Calculated properties

[BLYP] monoclinic SrCaLa2Pt8 in #12: average DOS within approximately ±0.4 eV of the Fermi level = 0.642 states/eV per atom
[SCAN] orthorhombic ZrTiNi4Si4 in #65: average DOS within approximately ±0.4 eV of the Fermi level = 0.622 states/eV per atom
[HSE06+D3(BJ)] trigonal Pt4S3Se5 in #156, biaxially strained by +1% in the (0001) plane (remark: doubtful: it relaxed to a cell whose proportions differ from the given one's by over 8%): average DOS within approximately ±0.4 eV of the Fermi level = 0.174 states/eV per atom, E_strain = 2.749 meV atom⁻¹, average of the two in-plane principal stresses (tension taken as positive) = 2.385 GPa
[optB88-vdW] trigonal Mo3SnS7Te in #156, under uniaxial strain of +1% in the [1-100] direction, other dimensions fixed: average DOS within approximately ±0.4 eV of the Fermi level = 0.101 states/eV per atom